First-principles data

1. In2SnP (space group P63/mmc): optPBE-vdW DOS near EF (about ±0.2 eV) 0.433 states/eV per atom